DFT results

We ran r2SCAN on Ti2NbZn3 in P4/mmm and found that its energy of formation is -0.19 eV/atom.
We ran r2SCAN on IrGa2O6 in Pnnm and found that its energy of formation is -1.36 eV/atom.